DFT results

compound & system & theory & remark & result \\
\hline
bare TiN(100) substrate compared with an amorphous Si$_{3}$N$_{4}$ substrate exposing 4.3 NH$_{2}$ and 4.3 NH sites per nm² & initial uptake of bis(ethylcyclopentadienyl)ruthenium after the inhibitor bis(dimethylamino)dimethylsilane (100 Pa; a full layer wherever it stays), precursor at 10 Pa & transition-state theory on optB88-vdW//r²SCAN+rVV10 (no better than guessing on published processes) & r2SCAN+rVV10 missed its lab check on sticking probabilities; first steps on ideal surfaces, not a film's selectivity; one patch of a glass that a learned potential made; the slab has a lower form; this approach missed its lab check on selectivity; uptake on Si3N4 is rough; uptake on TiN(100) is rough & log10(rate on TiN(100) / rate on Si$_{3}$N$_{4}$) at 150 °C 7.1; log10(rate on TiN(100) / rate on Si$_{3}$N$_{4}$) at 250 °C 5.8 \\
reaction Ir(acac)(CO)2* → Ir(CO)2* + acac* on Ir(111) precovered with 7.4 Si per nm² & 1.61 nm² cell, acac: acetylacetonate & optB88-vdW//rev-vdW-DF2 & the same calculation in rev-vdW-DF2 missed its lab check on clean surfaces' barriers & reaction barrier measured from the adsorbed reactant 0.47 eV; saddle-point energy with respect to the gaseous reactant -1.57 eV; transition-state energy relative to that on the clean surface, both referenced to the gas phase 0.22 eV \\
a shorted capacitor of tetragonal (P4mm) BaTiO3 (001) between TiC(001) electrodes & 17 cation planes thick, ending in TiO2, rock-salt TiC strained to fit the film, abrupt single-domain model, planes counted from the interface that the polarization points away from & r²SCAN+rVV10 & not checked against measurements; the electrode is strained by up to 8.2% & N(E$_{F}$) in cation plane 13 0.012 per eV per cation; N(E$_{F}$) in cation plane 14 0.00033 per eV per cation; N(E$_{F}$) in cation plane 15 0.072 per eV per cation; N(E$_{F}$) in cation plane 16 0.0027 per eV per cation; N(E$_{F}$) in cation plane 17 0.28 per eV per cation \\
HCl adsorbed on GaN(0001), with H on three in four of the top Ga atoms & coverage 0.95 per nm², intact & HSE06-D3//r²SCAN+rVV10 & not checked against measurements; the slab has an unscreened polarization field; at best metastable, as a reacted form is lower in r2SCAN+rVV10 & E$_{ads}$ (negative for stable adsorption) -0.18 eV \\